DFT results

formula  space group  system  expt.  functional  remark  surface energy σ [J/m^2]
CrTh2N3  Immm  (110) surface  -  DFT (PBEsol)  -  1.71
Sr<sub>2</sub>Mg<sub>3</sub>ZnP<sub>4</sub>(02-21) surface  P-3m1  -  -  r2SCAN meta-GGA  -  0.58
Nb2WCoB3  Cmcm  (010) surface  -  r2SCAN meta-GGA  -  3.43
hafnium dinitride (HfN<sub>2</sub>)  I4/mcm  (111) slab  -  r2SCAN meta-GGA  -  1.74
Ti<sub>4</sub>Mo<sub>2</sub>Fe<sub>7</sub>(20-25) surface  R-3m  -  -  r2SCAN meta-GGA  -  2.70
Mn<sub>2</sub>Al<sub>3</sub>(211) surface  P4<sub>1</sub>32  -  -  r2SCAN meta-GGA  -  1.56
KSr2RuNb2O9  P2/m  (001) surface  -  DFT (PBEsol)  -  1.20
Lu<sub>4</sub>TiN<sub>5</sub>(001) surface  I4/m  -  -  r2SCAN meta-GGA  -  1.24
Bi<sub>6</sub>IrO<sub>12</sub>(0001) surface  R-3  -  -  r2SCAN meta-GGA  perhaps lowered by a distortion  0.40
CuAu-type NaBi(101) surface  -  -  -  r²SCAN+rVV10  -  0.43
silica (SiO<sub>2</sub>)  C2  (201) slab  SiO2 (amorphous): mean surface energy 0.26 J/m² (296 K, total surface energy (enthalpy), heat of solution)  r²SCAN+rVV10  -  1.15
iron ditelluride (FeTe<sub>2</sub>)  Pnma  (001) slab, non-spin-polarized  -  r²SCAN+rVV10  -  0.95